DFT results

Formula & Space group & Theory & Result \\
\hline
Ba$_2$ScNpO$_6$ & #12 & r2SCAN & magnetic moment per atom 0.20 μB/atom \\
Tb & Im-3m & r2SCAN & real part of the relative permittivity at 633 nm 0.87; ε$_2$ at 633 nm 13 \\
AgCuHgSiSe$_4$ & #82 & r2SCAN & in-plane (ab) electron effective mass 0.063 m_0; electron effective mass along the c axis 0.086 m_0 \\
TaRh$_9$Sn$_2$ & #123 & r2SCAN & optical absorption per unit volume of a small spherical particle in water between 400 and 700 nm 9.7 μm²/μm³; optical absorption per unit volume of a small spherical particle in water between 700 and 1350 nm 3.5 μm²/μm³ \\